Within DFT-r2SCAN, the Ti atom adsorbed on Si-terminated C54-TiSi2(011) (top atoms shifted to the lowest form found in the cut's own cell, with a the shortest axis and c the longest) (remark: not checked against measurements; its lowest form is Si vacancy plus Si adatom plus Ti adatom; a lower path may exist; a lower form of the defect may exist; uses lower magnetic states in which it wasn't relaxed; this form of the face wouldn't be stable in equilibrium) is found to have a Vineyard pre-exponential factor of the jump rate along [-100] of 90 THz and a modulus of the imaginary normal-mode frequency at the saddle-point configuration, jump along [-100] of 2.0 THz.